gas-phase dissociative electron attachment e⁻ + InH2Me → InH2⁻ + CH3
functional: CCSD(T)//ωB97X-D3(BJ)
remark: not checked against measurements
0 K thermochemical threshold energy: 1.32 eV

gas-phase electron-impact dissociative ionization Ru(CO)$_{2}$(PH$_{3}$) + e⁻ → CO⁺ + Ru(CO)(PH$_{3}$) + 2e⁻
functional: PBE0-D3(BJ)//ωB97X-D3(BJ)
remark: not checked against measurements; a ground state's spin is unsure
0 K thermochemical threshold energy: 15.93 eV

fragmentation of the vapor-phase pyridine complex MoO$_{2}$Cl$_{2}$(C5H5N) on electron capture into O⁻ and MoOCl$_{2}$(C5H5N), py: pyridine
functional: ωB97M-V//ωB97X-D3(BJ)
remark: not checked against measurements; a ground state's spin is unsure
0 K thermochemical threshold energy: 3.73 eV

the gas-phase dissociative electron attachment e⁻ + MoHF2 → MoF2 + H⁻
functional: CCSD(T)//ωB97X-D3(BJ)
remark: not checked against measurements
0 K thermochemical threshold energy: 1.95 eV